Calculated properties

We ran PBE on Br substituting for Te (3-fold site) in a sheet of GeBi2Te4 (1 in 16) and found that its energy of substitution is -0.10 eV.
We ran PBE on a trigonal CdZrCSe(11-20) slab (space group P3m1) (thickness t = 4.0 Å) and found that its conduction band minimum below the vacuum level is 2.98 eV.
We ran r2SCAN on a wurtzite silver bromide(11-20) slab (space group P6<sub>3</sub>mc) (thickness t = 4.4 Å) and found that its conduction band minimum below the vacuum level is 3.51 eV. In the lab, AgBr (Fm-3m) shows an electron affinity of 3.5 eV.
When a (11-20)-oriented slab of GaAl<sub>2</sub>Sb<sub>3</sub> (approximately 9 Å thick, {110} in cubic notation, with phosphorus replacing the outermost antimony) is calculated with PBEsol, the valence band maximum below the vacuum level is 5.04 eV.
When Se at the Cl position (Se<sub>Cl</sub>) in tetragonal Ac<sub>2</sub>O<sub>2</sub>BrCl (space group P4mm) (substitution level 1/4) is calculated with MACE-MPA-0 (machine-learned potential), the energy of substitution is 2.02 eV.
We ran HSE06@PBE on a sheet of 2H-SnS2 (space group P-3m1) (1 layer) and found that its calculated E<sub>gap</sub> is 2.38 eV. Measurements on SnS2 (P-3m1) find a band gap of 2.27 eV (monolayer).
When the (010) surface of MnP-type ZrTe (space group Pnma) (9.3 Å film) is calculated with PBEsol, the vacuum work function is 3.72 eV.
When Zn at the Au position (Zn<sub>Au</sub>) in cubic rubidium auride (space group Pm-3m) (substitution level 1/16) is calculated with RPBE+D3 (remark: doubtful: it includes the strain energy of another functional's geometry), the energy of substitution is 0.46 eV.